Calculated properties

crystal; symmetry; system; method; remark; lowest stable charge state [e]
rhombohedral lead zirconate titanate 50/50; No. 160; vanadium at the lead position, on the 3a site with 9 O neighbours at a mean 2.77 Å; r2SCAN with HSE06 band edges; "the carriers may be the host's own; a charge may not be stable; a further charge may be stable; this method missed its lab check"; -2
cubic ordered In0.25Al0.75P; No. 215; silicon at an interstitial site, an ordered alloy; r2SCAN with HSE06 band edges; "a lower state may be missing; a charge may not be stable"; -2
orthorhombic germanium(II) selenide; -; palladium at an interstitial site; DD-RSH-CAM; "a lower state may be missing; a further charge may be stable; this method missed its lab check"; 0.00
zircon-type ZrSiO4; -; palladium at an interstitial site; DD-RSH-CAM; "a further charge may be stable; a lower state may be missing; the carriers may be the host's own; a charge may not be stable; this method missed its lab check"; -3
In3AlAs4; P-43m; Pd on Al's site, an ordered alloy; r2SCAN+rVV10 with HSE06 band edges; -; -1
cubic ordered ZnSe0.25S0.75; No. 215; iron at an interstitial site, an ordered alloy; DD-RSH-CAM; "a lower state may be missing; a charge may not be stable; a further charge may be stable; this method missed its lab check"; -1
YAl3N4; Cm; Ce on Al's site, an ordered alloy, on the 2a site with 4 N neighbours at a mean 1.96 Å; r2SCAN with HSE06 band edges; "a charge may not be stable; not checked against measurements"; -1
alpha-gallium sesquioxide; -; beryllium at the gallium position; DD-RSH-CAM; this method missed its lab check; -1
luzonite Ga0.75Al0.25As; -; tantalum at an interstitial site, an ordered alloy; r2SCAN with HSE06 band edges; "a lower state may be missing; a charge may not be stable"; -1
cubic cadmium(II) telluride; -; silicon at an interstitial site; r2SCAN+rVV10 with HSE06 band edges; a lower state may be missing; 0.00
c-boron monophosphide; -; platinum at the boron position; DD-RSH-CAM; -; -1
cubic ordered Mg0.125Zn0.875Se; No. 216; gold at an interstitial site, an ordered alloy; r2SCAN with HSE06 band edges; "a lower state may be missing; a charge may not be stable"; -1
rock-salt PbSe; Fm-3m; W on Pb's site; DD-RSH-CAM; "a further charge may be stable; this method missed its lab check"; 0.00
monoclinic Al7BN8; No. 8; manganese at the aluminum position, an ordered alloy, on the 4b site with 4 N neighbours at a mean 1.90 Å; DFT-HSE06; "a charge may not be stable; the carriers may be the host's own; this method missed its lab check"; -2
cubic ordered Ga0.75Al0.25P; No. 215; arsenic at the aluminum position, an ordered alloy; r2SCAN with HSE06 band edges; a charge may not be stable; -1
HfO2; Pca21; interstitial Co; r2SCAN with HSE06 band edges; "a lower state may be missing; a further charge may be stable"; -3